Computed values

1. Nb2Ba3O7 (I4/mmm, #139), wavelength: 633, thickness: 200: DFT-PBEsol least plasma energy over polarisations 1.02 eV, ratio of the second-greatest to the greatest of the three principal plasma energies 1, width of the clear window above the lowest plasmon 0.85 eV, reflectance at 633 nm 8 %, plasmonic quality −ε1/ε2 at 633 nm 0.00, lightness L* 25
2. A15 Nb3Pt (Pm-3n), wavelength: 633, thickness: 10: DFT (r2SCAN) least plasma energy over polarisations 2.81 eV, reflectance at 633 nm 64 %, plasmonic quality −ε1/ε2 at 633 nm 0.13, lightness L* 85, redness a* -3, yellowness b* -1
3. Cu15Mg6Li15Sb4 (P-3m1, #164), wavelength: 555, thickness: 10: DFT-PBEsol least plasma energy over polarisations 0.42 eV, ratio of the second-greatest to the greatest of the three principal plasma energies 1
4. AcTeSe (P4bm): r2SCAN+rVV10 least plasma energy over polarisations 0.79 eV, share of sunlight that a flat surface absorbs 52 %, plasmonic quality −ε1/ε2 at 1064 nm 1.17, reflectance at 1064 nm 62 %, transmittance of daylight through a film 10 nm thick 84 %, contrast of the reflectance between polarisations at 1064 nm 59 points
5. Ga2Cu2Ca (I4/mmm, #139), wavelength: 633, thickness: 10: DFT-PBEsol least plasma energy over polarisations 5.67 eV, ratio of the second-greatest to the greatest of the three principal plasma energies 1, reflectance at 633 nm 81 %, plasmonic quality −ε1/ε2 at 633 nm 1.72, lightness L* 91, redness a* -4
6. strontium disilicide (SrSi2) (P6/mmm, #191): DFT (r2SCAN) least plasma energy over polarisations 3.29 eV, share of sunlight that a flat surface absorbs 37 %, plasmonic quality −ε1/ε2 at 800 nm 1.94, reflectance at 800 nm 75 %, transmittance of daylight through a film 10 nm thick 69 %, contrast of the reflectance between polarisations at 800 nm 32 points
7. TaHgS2 (P63/mmc, #194): r2SCAN+rVV10 least plasma energy over polarisations 0.93 eV, share of sunlight that a flat surface absorbs 64 %, reflectance at 633 nm 35 %, transmittance of daylight through a film 10 nm thick 42 %, contrast of the reflectance between polarisations at 633 nm 24 points
8. PtCa2Ge3 (P6/mmm, #191): DFT (r2SCAN) least plasma energy over polarisations 2.99 eV, share of sunlight that a flat surface absorbs 52 %, plasmonic quality −ε1/ε2 at 250 nm 0.12, reflectance at 250 nm 38 %, transmittance of daylight through a film 10 nm thick 25 %, contrast of the reflectance between polarisations at 250 nm 17 points
9. AlNiZr (P-62m, #189), wavelength: 633, thickness: 10: DFT (r2SCAN) least plasma energy over polarisations 1.22 eV, reflectance at 633 nm 61 %, plasmonic quality −ε1/ε2 at 633 nm 0.00, lightness L* 80, redness a* 0.00, yellowness b* 2
10. AlTl3HgMg5 (P4mm, #99), wavelength: 800, thickness: 10: DFT-PBE least plasma energy over polarisations 7.73 eV, reflectance at 800 nm 90 %, plasmonic quality −ε1/ε2 at 800 nm 3.27, lightness L* 92, redness a* -2, yellowness b* -2
11. Au2Ca2Ba3Te2 (R-3m, #166), wavelength: 633, thickness: 10: DFT-PBEsol least plasma energy over polarisations 1.11 eV, width of the clear window above the lowest plasmon 0.00 eV, reflectance at 633 nm 41 %, plasmonic quality −ε1/ε2 at 633 nm 0.54, lightness L* 50, redness a* 25
12. Mo5Ba4O15 (P4/m, #83), wavelength: 555, thickness: 200: DFT-PBEsol least plasma energy over polarisations 4.14 eV, ratio of the second-greatest to the greatest of the three principal plasma energies 0.78
13. TcReTi (Cmcm, #63), wavelength: 633, thickness: 10: DFT-PBEsol least plasma energy over polarisations 5.02 eV, ratio of the second-greatest to the greatest of the three principal plasma energies 0.98, reflectance at 633 nm 58 %, plasmonic quality −ε1/ε2 at 633 nm 0.00, lightness L* 82, redness a* -1
14. In3HgPd4 (Im-3m, #229), wavelength: 800, thickness: 10: DFT-PBEsol least plasma energy over polarisations 7.13 eV, reflectance at 800 nm 90 %, plasmonic quality −ε1/ε2 at 800 nm 4.34, lightness L* 69, redness a* 8, yellowness b* -3
15. W2PbO2Cl6 (Immm, #71): r2SCAN+rVV10 least plasma energy over polarisations 0.15 eV, share of sunlight that a flat surface absorbs 67 %, plasmonic quality −ε1/ε2 at 633 nm 0.00, reflectance at 633 nm 23 %
16. RhMg2BaH8 (Pmmm, #47), wavelength: 633, thickness: 10: DFT (r2SCAN) least plasma energy over polarisations 3.31 eV, width of the clear window above the lowest plasmon 0.68 eV, reflectance at 633 nm 18 %, plasmonic quality −ε1/ε2 at 633 nm 0.00, lightness L* 32, redness a* 26